Calculated properties

V₅Mn (Cmmm) by r2SCAN meta-GGA → manganese electric field gradient (V_zz) 2.44 ×10²¹ V/m², quadrupole asymmetry parameter for manganese 0.04, absolute value of the nuclear quadrupole coupling constant of manganese 19.5 MHz, highest ν_NQR(Mn) 5.84 MHz
La2Mg4IrCu (Amm2) by r2SCAN meta-GGA → copper electric field gradient (V_zz) 5.27 ×10²¹ V/m², quadrupole asymmetry parameter for copper 0.59, absolute value of the nuclear quadrupole coupling constant of copper 28.1 MHz, highest ν_NQR(Cu) 14.8 MHz
FeNi3Zn (C2/m) by r2SCAN meta-GGA → iron electric field gradient (V_zz) -2.59 ×10²¹ V/m², quadrupole asymmetry parameter for iron 0.70, zinc electric field gradient (V_zz) -1.37 ×10²¹ V/m², quadrupole asymmetry parameter for zinc 0.31, absolute value of the nuclear quadrupole coupling constant of zinc 4.04 MHz, highest ν_NQR(Zn) 1.19 MHz
V₂O₃(OH)₂ (C2/m) by r²SCAN+U+rVV10 → vanadium electric field gradient (V_zz) 4.75 ×10²¹ V/m², quadrupole asymmetry parameter for vanadium 0.37, absolute value of the nuclear quadrupole coupling constant of vanadium 5.98 MHz, highest ν_NQR(V) 1.26 MHz, hydrogen electric field gradient (V_zz) 2.74 ×10²¹ V/m², quadrupole asymmetry parameter for hydrogen 0.07
KSr(NH2)3 (P21/c) by r2SCAN meta-GGA → potassium electric field gradient (V_zz) -1.50 ×10²¹ V/m², quadrupole asymmetry parameter for potassium 0.27, absolute value of the nuclear quadrupole coupling constant of potassium 2.18 MHz, highest ν_NQR(K) 1.10 MHz, strontium electric field gradient (V_zz) -6.20 ×10²¹ V/m², quadrupole asymmetry parameter for strontium 0.72
MgAg₇In₄ (P1̄) by r2SCAN meta-GGA → magnesium electric field gradient (V_zz) 2.17 ×10²¹ V/m², quadrupole asymmetry parameter for magnesium 0.47, absolute value of the nuclear quadrupole coupling constant of magnesium 10.4 MHz, highest ν_NQR(Mg) 3.01 MHz
Cs₃Cd₂PuBr₉ (P3̄m1) by r²SCAN+U → cadmium electric field gradient (V_zz) 0.44 ×10²¹ V/m², quadrupole asymmetry parameter for cadmium 0.26
Nb3Pd (Cmmm) by r2SCAN meta-GGA → palladium electric field gradient (V_zz) -5.16 ×10²¹ V/m², quadrupole asymmetry parameter for palladium 0.29, absolute value of the nuclear quadrupole coupling constant of palladium 82.3 MHz, highest ν_NQR(Pd) 24.3 MHz
SrLa₄Zn₅ (P4/mmm) by r2SCAN meta-GGA → strontium electric field gradient (V_zz) -3.04 ×10²¹ V/m², quadrupole asymmetry parameter for strontium 0.00, absolute value of the nuclear quadrupole coupling constant of strontium 22.4 MHz, highest ν_NQR(Sr) 3.74 MHz
Y₄Bi₂PTe (P2/m) by r²SCAN+rVV10 → phosphorus electric field gradient (V_zz) -0.71 ×10²¹ V/m², quadrupole asymmetry parameter for phosphorus 0.26, tellurium electric field gradient (V_zz) -4.62 ×10²¹ V/m², quadrupole asymmetry parameter for tellurium 0.29
C₁₄H₂₀N₂S₂ (P2₁/c) by r²SCAN+rVV10 → nitrogen electric field gradient (V_zz) -8.01 ×10²¹ V/m², quadrupole asymmetry parameter for nitrogen 0.04, absolute value of the nuclear quadrupole coupling constant of nitrogen 3.96 MHz, highest ν_NQR(N) 3.00 MHz, sulfur electric field gradient (V_zz) 15.3 ×10²¹ V/m², quadrupole asymmetry parameter for sulfur 0.44
Sc₈Ga₂Sn (C2/m) by r2SCAN meta-GGA → gallium electric field gradient (V_zz) 3.97 ×10²¹ V/m², quadrupole asymmetry parameter for gallium 0.86, absolute value of the nuclear quadrupole coupling constant of gallium 16.4 MHz, highest ν_NQR(Ga) 9.17 MHz, tin electric field gradient (V_zz) -3.20 ×10²¹ V/m², quadrupole asymmetry parameter for tin 0.40
V₄Rh₅ (I4/mmm) by r2SCAN meta-GGA → vanadium electric field gradient (V_zz) -1.45 ×10²¹ V/m², quadrupole asymmetry parameter for vanadium 0.80, absolute value of the nuclear quadrupole coupling constant of vanadium 1.82 MHz, highest ν_NQR(V) 0.364 MHz
YMg₉Cu₂ (I4₁/amd) by r2SCAN meta-GGA → yttrium electric field gradient (V_zz) -1.27 ×10²¹ V/m², quadrupole asymmetry parameter for yttrium 0.00, copper electric field gradient (V_zz) 0.68 ×10²¹ V/m², quadrupole asymmetry parameter for copper 0.23, absolute value of the nuclear quadrupole coupling constant of copper 3.61 MHz, highest ν_NQR(Cu) 1.82 MHz
Sr₂NiGe₂ (C2/m) by r2SCAN meta-GGA → nickel electric field gradient (V_zz) -0.97 ×10²¹ V/m², quadrupole asymmetry parameter for nickel 0.62, absolute value of the nuclear quadrupole coupling constant of nickel 3.78 MHz, highest ν_NQR(Ni) 2.01 MHz
LuScS₂Br₂ (Pmm2) by r²SCAN+rVV10 → lutetium electric field gradient (V_zz) -0.53 ×10²¹ V/m², quadrupole asymmetry parameter for lutetium 0.75, absolute value of the nuclear quadrupole coupling constant of lutetium 44.5 MHz, highest ν_NQR(Lu) 8.96 MHz, scandium electric field gradient (V_zz) -0.76 ×10²¹ V/m², quadrupole asymmetry parameter for scandium 0.71
SrAuZn₁₁ (C2/m) by r2SCAN meta-GGA → strontium electric field gradient (V_zz) 1.99 ×10²¹ V/m², quadrupole asymmetry parameter for strontium 0.97, absolute value of the nuclear quadrupole coupling constant of strontium 14.7 MHz, highest ν_NQR(Sr) 2.25 MHz
Th3Pd4 (R-3) by r2SCAN meta-GGA → thorium electric field gradient (V_zz) 17.8 ×10²¹ V/m², quadrupole asymmetry parameter for thorium 0.41, absolute value of the nuclear quadrupole coupling constant of thorium 1341 MHz, highest ν_NQR(Th) 390 MHz
Bi₄MnS₇ (C2/m) by r²SCAN+rVV10 → manganese electric field gradient (V_zz) -5.65 ×10²¹ V/m², quadrupole asymmetry parameter for manganese 0.15, absolute value of the nuclear quadrupole coupling constant of manganese 45.1 MHz, highest ν_NQR(Mn) 13.5 MHz
Sr2AgRuO6 (R3) by r2SCAN meta-GGA → silver electric field gradient (V_zz) 2.17 ×10²¹ V/m², quadrupole asymmetry parameter for silver 0.00, ruthenium electric field gradient (V_zz) -1.18 ×10²¹ V/m², quadrupole asymmetry parameter for ruthenium 0.00, absolute value of the nuclear quadrupole coupling constant of ruthenium 13.2 MHz, highest ν_NQR(Ru) 3.95 MHz
HgMnO₃ (P1̄) by r²SCAN+U → manganese electric field gradient (V_zz) -1.30 ×10²¹ V/m², quadrupole asymmetry parameter for manganese 0.95, absolute value of the nuclear quadrupole coupling constant of manganese 10.4 MHz, highest ν_NQR(Mn) 2.77 MHz
TiNi₄Pt₇ (P1̄) by r2SCAN meta-GGA → titanium electric field gradient (V_zz) 2.12 ×10²¹ V/m², quadrupole asymmetry parameter for titanium 0.43, absolute value of the nuclear quadrupole coupling constant of titanium 12.6 MHz, highest ν_NQR(Ti) 2.66 MHz
Hf₃RuZn₂ (P4/mmm) by r2SCAN meta-GGA → ruthenium electric field gradient (V_zz) -2.78 ×10²¹ V/m², quadrupole asymmetry parameter for ruthenium 0.00, absolute value of the nuclear quadrupole coupling constant of ruthenium 30.9 MHz, highest ν_NQR(Ru) 9.27 MHz, zinc electric field gradient (V_zz) 1.34 ×10²¹ V/m², quadrupole asymmetry parameter for zinc 0.00
Na₂Zn₃(SeO₃)₄ (C2/c) by r2SCAN meta-GGA → sodium electric field gradient (V_zz) -0.48 ×10²¹ V/m², quadrupole asymmetry parameter for sodium 0.91, absolute value of the nuclear quadrupole coupling constant of sodium 1.20 MHz, highest ν_NQR(Na) 0.678 MHz
LiSbP₂O₇ (P2₁) by r2SCAN meta-GGA → lithium electric field gradient (V_zz) 0.171 ×10²¹ V/m², quadrupole asymmetry parameter for lithium 0.52, absolute value of the nuclear quadrupole coupling constant of lithium 0.165 MHz, highest ν_NQR(Li) 0.086 MHz, antimony electric field gradient (V_zz) -27.1 ×10²¹ V/m², quadrupole asymmetry parameter for antimony 0.18
Ag₃Au₁₂Zn (P4/mmm) by r2SCAN meta-GGA → zinc electric field gradient (V_zz) -0.44 ×10²¹ V/m², quadrupole asymmetry parameter for zinc 0.00, absolute value of the nuclear quadrupole coupling constant of zinc 1.30 MHz, highest ν_NQR(Zn) 0.389 MHz
Sc₂Ag (Pnma) by r2SCAN meta-GGA → silver electric field gradient (V_zz) -7.18 ×10²¹ V/m², quadrupole asymmetry parameter for silver 0.93
Ca₂AgAl (P4/mmm) by r2SCAN meta-GGA → aluminum electric field gradient (V_zz) -1.67 ×10²¹ V/m², quadrupole asymmetry parameter for aluminum 0.00, absolute value of the nuclear quadrupole coupling constant of aluminum 5.92 MHz, highest ν_NQR(Al) 1.77 MHz
Ag6ClF7 (R3) by r2SCAN meta-GGA → chlorine electric field gradient (V_zz) -6.00 ×10²¹ V/m², quadrupole asymmetry parameter for chlorine 0.00, absolute value of the nuclear quadrupole coupling constant of chlorine 11.9 MHz, highest ν_NQR(Cl) 5.93 MHz
SrNbIr₂Al (I4̄m2) by r2SCAN meta-GGA → strontium electric field gradient (V_zz) 5.32 ×10²¹ V/m², quadrupole asymmetry parameter for strontium 0.00, absolute value of the nuclear quadrupole coupling constant of strontium 39.2 MHz, highest ν_NQR(Sr) 6.54 MHz, niobium electric field gradient (V_zz) 4.30 ×10²¹ V/m², quadrupole asymmetry parameter for niobium 0.00
Li4PdZrO6 (C2) by r2SCAN meta-GGA → zirconium electric field gradient (V_zz) 3.07 ×10²¹ V/m², quadrupole asymmetry parameter for zirconium 0.13, absolute value of the nuclear quadrupole coupling constant of zirconium 13.1 MHz, highest ν_NQR(Zr) 3.90 MHz
Ca₆Au₅P (Cmmm) by r2SCAN meta-GGA → phosphorus electric field gradient (V_zz) -0.21 ×10²¹ V/m², quadrupole asymmetry parameter for phosphorus 0.29